First-principles data

MoBO3 [R-3c] | r²SCAN+U | shear modulus G 81 GPa | Young's modulus 214 GPa